First-principles data

Crystal & Case & Method & Remark & Average formation energy ΔE$_{form}$ per adsorbed species at 11.3 adsorbates/nm², with gaseous CH$_{4}$, NH$_{3}$ and H$_{2}$ as references [eV] & Average formation energy ΔE$_{form}$ per adsorbed species at 14.8 adsorbates/nm², with gaseous CH$_{4}$, NH$_{3}$ and H$_{2}$ as references [eV] \\
\hline
overlayer of CN on Si-terminated NiSi$_{2}$(111) & slab cell with a surface area of 1.15 nm² & rev-vdW-DF2 & not checked against measurements; the surface itself rearranges; lies above a mixture of thinner and denser layers in rev-vdW-DF2; may be far too high, as forms that rebuild the surface were set aside & 2.97 & 3.02 \\